Crystal & Symmetry & Functional & Result \\
\hline
monoclinic ordered Mg$_{0.5}$Cd$_{0.5}$S & No. 8 & r²SCAN & mean phonon frequency (Mg) 259 cm-1; mean phonon frequency (Cd) 99 cm-1; mean phonon frequency (S) 243 cm-1 \\
Sr₂HfRuO₆ & I4/m & PBEsol+U & highest polar longitudinal frequency 730 cm-1 \\